Calculated properties

crystal & symmetry & case & method & result \\
\hline
GaSb & F-43m & copper on the gallium sublattice at the Sb-core 90° Shockley partial dislocation, Burgers vector 1/6⟨112⟩, line along ⟨110⟩, glide plane (111), core structure: glide set, with the double-period reconstruction, one defect per 17.3 Å of line & r2SCAN meta-GGA & nearest-neighbour distance of Cu in the bulk, charge state -2 2.51 Å; Lowdin charge of Cu, bulk defect in charge state -2 0.66 e \\
GaN & P6$_{3}$mc & Cu substituting for Ga at a mixed (a+c) threading dislocation, Burgers vector 1/3⟨11-23⟩, line along [0001], glide plane (1-100), lowest core structure found, one defect per 10.4 Å of line & r2SCAN meta-GGA & shortest bond length of Cu at the dislocation core in the -1 charge state 1.89 Å; q_Löwdin(Cu) at the dislocation core, defect charge q = -1 1.11 e; Hirshfeld magnetic moment of Cu at the dislocation core in charge state -1 0.42 μ_B; distance from the dislocation core center to the most stable site, q = -1 4.6 Å; percentage excess in Voronoi volume, in the pristine core, at its preferred site in charge state -1 8.5 % \\